Simulation summary

Task: estimate the DFT-PBEsol result for intermetallic Zr2Ag3 (P4/nmm) (+2% biaxial strain in the (100) plane).
Answer: V/N 19 Å³ per atom

Q: What does rVV10 give for AgAuCl4 (silver tetrachloroaurate) (C2/c)?
A: The formation energy per atom is -0.5 eV/atom.

Q: What does DFT-HSE06 give for Cd2InPN4 (Pmn21)?
A: The computed bandgap is 1.5 eV.

Q: What does PET-MAD-S 1.6 (machine-learned potential) give for intermetallic Ti3Nb3Au2 (R32)?
A: The compression modulus is 157 GPa.

Task: estimate the DFT-PBEsol result for LaNiP (I41md).
Answer: computed bandgap 0.0 eV

Q: What does MACE-MPA-0 (machine-learned potential) give for the titanium iridium nickel silicide Ti3Ir2NiSi3 (P-62m)?
A: The second-order elastic constant C44 is 82.64 GPa, the VRH Poisson's ratio is 0.317, the aggregate compressional wave velocity V_P is 5.539 km s⁻¹, the polycrystalline transverse sound velocity is 2.868 km s⁻¹ and the Debye temperature derived from elastic moduli is 396.7 K.

Task: estimate the DFT-HSE06 result for intermetallic VMnFeSn (F-43m).
Answer: lowest q = 0 optical phonon frequency ν_opt (minus sign if imaginary) 179.5 cm-1

Q: What does DFT-PBEsol give for GaO (gallium(II) oxide) (Imm2) (+1% uniaxial strain along [010], other dimensions held)?
A: The lowest q = 0 optical phonon frequency ν_opt (minus sign if imaginary) is 131.2 cm-1, the mean high-frequency relative permittivity is 4.602 and the isotropically averaged refractive index n(λ → ∞) is 2.145.

Task: estimate the OFR2 result for intermetallic TaNi2Cu (Pmmm).
Answer: DOS near E_F (about ±0.2 eV) 0.720 states/eV per atom and mean Fermi velocity ⟨v_F⟩ 3.580 10⁵ m/s

Task: estimate the DFT-PBEsol result for HgCd4Se4Te (Imm2) (on the lattice of HgZn4Se4Te) (remark: without LO-TO splitting).
Answer: highest Γ-point phonon frequency 250 cm-1

Task: estimate the PBEsol+D3(BJ)-ATM result for In2Al2NAs3 (P-4m2).
Answer: lowest q = 0 optical phonon frequency ν_opt (minus sign if imaginary) 53.51 cm-1

Task: estimate the DFT-HSE06 result for intermetallic Ta2Pb (Cmcm).
Answer: formation energy per atom 0.3 eV/atom